{"compound": "LiNbO2 (lithium niobite)", "space_group": "P63/mmc, no. 194", "method": "r2SCAN", "remark": "without LO-TO splitting", "highest zone-center phonon frequency [cm⁻¹]": 715}
{"compound": "Li2SrPbV2O8", "space_group": "P-4, no. 81", "method": "r2SCAN", "net magnetic moment [μB per atom]": 0.00}